Calculated properties

Zr center in a MER zeosil containing 0 Ge by r2SCAN-D4 => binding of H2O 88.6 kJ/mol, binding of CH3CN 109 kJ/mol, density 1.77 g/cm³, largest sphere that passes 2.8 Å